DFT results

| Compound | Space group | Theory | Remark | Formation energy [eV atom⁻¹] |
|---|---|---|---|---|
| Sr₂PtZn | #11 | PET-OMat-S (machine-learned potential) | - | -0.61 |
| Fe2Se3 | R-3c | TPSS | doubtful: it includes the strain energy of another functional's geometry | -0.23 |
| Pd₂AuIn | #123 | SCAN+rVV10 | - | -0.49 |
| Hf₃PdNi₂ | #123 | RPA@r²SCAN | - | -0.46 |